Calculated properties

H-Ge(111) surface with each top Ge atom singly terminated, etch step (*Ge)SiH(OH)2 + HF(g) + H2O(g) → *GeH + H2O(g) + SiHF(OH)2(g) (HF breaking the last Si-Ge back bond, with H2O as the proton's relay), periodic slab with a lateral area of 1.25 nm²; r2SCAN+rVV10; vibrational zero-point correction to ΔE‡ with respect to the pre-reaction adsorption complex: 0.00 eV; transition-state ZPVE relative to that of the separated reactants: 0.21 eV; ZPVE correction to ΔE_coads of the two molecules in the pre-reaction state: 0.21 eV; zero-point energy correction to the reaction energy from separated reactants to separated products: 0.01 eV
hydroxylated α-cristobalite SiO2(101) (single silanols, 4.9 OH/nm²), reaction In-O-H* + Ti(OMe)4 → In-O-Ti(OMe)3* + MeOH (next cycle's ligand exchange; following O-H* + InMe3 → O-InMe2* + CH4 and then O-InMe2* + H2O → O-InMe(OH)* + CH4 and then O-InMe(OH)* + H2O → O-In(OH)2* + CH4; the grafted In is bonded to one O and one OH of the surface), periodic cell with a 1.63 nm² cross section; r2SCAN+rVV10 (remark: the starting surface has a lower form); ΔZPE‡ relative to the adsorbed pre-reaction complex: -0.13 eV; vibrational zero-point contribution to the saddle-point energy relative to the reactants at infinite separation: -0.05 eV; zero-point energy correction to the adsorption energy before reaction: 0.08 eV; zero-point energy correction to the reaction energy (separated reactants to separated products): 0.00 eV
(0001) face of beta-Si3N4 bearing 6.0 fluorine atoms and 6.0 NH per square nanometer, ligand transfer F* + AlCl(CH3)2 → CH3* + AlFCl(CH3), which hands CH3 to a top Si atom (originally bonded to 3 N and 1 F), lateral cell area of 1.50 nm²; r2SCAN+rVV10; change in zero-point energy from the adsorbed state to the transition state: 0.03 eV; difference in zero-point vibrational energy between the transition state and the separated reactants: 0.07 eV; zero-point correction to the adsorption energy before reaction: 0.04 eV; zero-point energy correction to the reaction energy, from separated reactants to separated products: 0.04 eV
hydroxylated α-Al2O3(0001) surface (15.3 bridging OH nm⁻²), reaction O-AlMe2* + N2O → O-AlMe(OMe)* + N2 (oxidant's insertion; following O-H* + AlMe3 → O-AlMe2* + CH4; the grafted Al is bonded to one O and one OH of the surface), 1.37 nm² slab cell; r2SCAN+rVV10; ΔE_ZPE of the intrinsic activation barrier (adsorbed state → TS): -0.07 eV; change in the transition-state energy on including ZPE, versus separated reactants: -0.05 eV; zero-point energy correction to the adsorption energy before reaction: 0.02 eV; zero-point energy correction to the reaction energy from the separated reactants to the separated products: 0.03 eV